DFT results

When substitutional Ni on the Ru sublattice at the Σ7 (321)/[-111] STGB in CsCl-type RuAl (one solute atom per 1.00 nm²) is calculated with r2SCAN (remark: not checked against measurements), the energy of the solute at its most stable segregation site minus that on a substitutional site in bulk RuAl is -0.52 eV.
When P substituting for Ru at the coincidence interface of RuAl(110) with N-terminated TiN(111) (substituting for Ru 0.8 Å from the interface plane, one solute atom per 1.64 nm², matched at 13:21 surface cells, rotated by 11.3°, TiN strained by 1.7% and -1.2%) is calculated with r2SCAN (remark: not checked against measurements; an idealized interface, with no sites tried inside the TiN), the E_seg vs. substitutional solute in bulk RuAl (E_seg < 0: segregation favored) is -0.94 eV.
We ran PBEsol on Ni substituting for Ru at the metastable form of the coincidence interface of RuAl(110) with O-terminated α-quartz SiO2(0001) (one solute atom per 1.26 nm², matched at 10:6 surface cells, rotated by 0°, SiO2 strained by 1.1% and -1%) (remark: not checked against measurements; an idealized interface, with no sites tried inside the SiO2; the partner has distorted; the clean interface may be only metastable; the interface was relaxed in a higher electronic state; the solute relaxes over 1 Å off that site) and found that its energy of the solute at its most stable segregation site minus that on a substitutional site in bulk RuAl is -0.38 eV.